DFT results

According to RPBE//r2SCAN+rVV10, the etch step (*O)2SiF(OH) + HF(g) + NH3(g) → (*O)SiF2(OH) + *OH + NH3(g) (HF breaking the Si-O back bond, with NH3 as the proton's relay) on amorphous SiO2 with 4.1 OH per nm² (at a site where one Si atom starts bonded to F at 1.59, O at 1.59, O at 1.61, O at 1.63 Å, 1.45 nm² cell) (remark: not checked against measurements; one patch of a glass that a learned potential made; one site of one small amorphous model; the reference surface relaxed to a lower form; the surface is metastable, as it has a lower form) has a co-adsorption energy of both molecules before reaction (negative if bound) of -0.74 eV, a reaction energy (from the separated reactants to the separated products) of 0.03 eV, a reaction energy (from the separated reactants to the separated products, at the best site found) of -0.55 eV and a reaction energy (from the separated reactants to the adsorbed products, before desorption) of -0.33 eV.